DFT results

| Compound | System | Theory | Remark | Result |
|---|---|---|---|---|
| O vacancy holding two H in amorphous Ga-Zn oxide (Ga:Zn = 1:1) | EF at the CBM, chemical potentials referenced to ½O2 and ½H2 | r²SCAN | a learned potential made the glass; not checked against measurements | std. dev. of formation energy over sites, q = +2 0.50 eV; std. dev. of formation energy over sites, q = 0 0.36 eV |
| H_i in a-InGaZnO4 (quench rate 270 K/ps) | electron chemical potential at the CBM, ½H2 as the reservoir | r²SCAN | a learned potential made the glass; not checked against measurements; some of its traps are shallow in r2SCAN, and may ionise in a larger cell | std. dev. of formation energy over sites, q = -1 0.43 eV |